| crystal | functional | interlayer binding energy [meV/Å²] | interlayer distance d [Å] | interfacial dipole [eV] |
|---|---|---|---|---|
| molybdenum diselenide/tin monosulfide van der Waals heterostructure | r2SCAN+rVV10 | 19.6 | 3.38 | 0.0728 |